Computed values

DFT (PBE) gives rock-salt TiN in Fm-3m (+1.5% uniaxial strain along [111]) a lowest optical phonon at the zone centre (negative if imaginary) of 494.0 cm⁻¹.